DFT results

Formula  Space group  System  Functional  Remark  Surface formation energy [J/m2]
cobalt palladium telluride (CoPd2Te2)  Ibam  (010) face, spin-unpolarized  r²SCAN+rVV10  -  0.58
cobalt ruthenium silicide (CoRu6Si)  P4/mmm  (001) face  DFT (r2SCAN)  -  2.45
spinel cadmium indium sulfide  -  (110) face  DFT (r2SCAN)  may be polar  0.59
AgAl2CuSe2Te2  C2  (20-1) face  r²SCAN+rVV10  -  0.46
Ti-Fe compound TiFe7  Im-3m  (411) face  DFT (r2SCAN)  -  2.53
HfTaAs  Pnma  (210) surface  DFT (r2SCAN)  -  1.78
CaPb2RuO6  R-3  (11-23) surface  DFT (r2SCAN)  -  0.77
lanthanum bismuth selenide (La3Bi2Se)  P-3m1  (10-13) face  r²SCAN+rVV10  -  0.78
cesium lead lanthanum fluoride (CsPbLaF6)  P3  (10-10) face  DFT (r2SCAN)  -  0.44
titanium tin oxide (TiSnO4)  Cmmm  (100) face  DFT (r2SCAN)  -  1.32
Sc-Rh-In compound Sc4RhIn  F-43m  (331) face  DFT (r2SCAN)  -  1.36
barium magnesium oxide (BaMgO2)  P3_121  (01-11) face  DFT (r2SCAN)  -  1.08
strontium zinc oxide (Sr3ZnO4)  R-3c  (0001) face  DFT (r2SCAN)  may be polar  0.96
calcium gold germanide (Ca4Au5Ge3)  P-6m2  (20-21) face  DFT (r2SCAN)  -  0.79
Sc-Pd-In compound Sc2PdIn8  P4/mmm  (101) face  DFT (r2SCAN)  -  0.78
copper gallium aluminum telluride (Cu2GaAlTe4)  I-4  (102) face  DFT (r2SCAN)  -  0.43